Calculated properties

Formula & Space group & Theory & Result \\
\hline
Cs₂MnF₅ & C2, no. 5 & r²SCAN+U+rVV10 & crystal density 4.70 g/cm3; signed distance to the hull of all other phases (positive above) 8 meV atom⁻¹ \\
Mg2VF6 & P42/mnm & r2SCAN & crystal density 3.47 g/cm3; signed distance to the hull of all other phases (positive above) 4 meV atom⁻¹; energy of cohesion 5.05 eV atom⁻¹ \\